Simulation summary

[DFT-LDA] Pb₂Sn₂HgS₅ [Cm, #8], Cm configuration, 62% heteroatomic pairs (remark: doubtful: it includes the strain energy of another functional's geometry): relative energy taking the Cm atomic ordering with 14% unlike-species pairs as zero = 5.486 meV atom⁻¹